{"compound": "hydroxylated monoclinic ZrO2(-111) surface (4.5 bridging OH/nm²)", "system": "surface Zr atom (bonded to 6 O; 1.3 Å below the adsorbate-free surface's top heavy atom) beside the adsorbed product of the step O-H* + (O)2Zr(NMe2)2* → (O)3Zr(NMe2)* + HNMe2 (earlier: Zr(NMe2)4 binds at O-H and loses NMe2 as HNMe2, then the grafted group loses NMe2 as HNMe2 to another O-H), surface concentration Γ = 0.75 nm⁻²", "method": "r2SCAN+rVV10", "remark": "the product may have lower forms", "distance from Zr to its nearest bonded O neighbour [Å]": 1.98, "max. Zr-O bond distance [Å]": 2.22}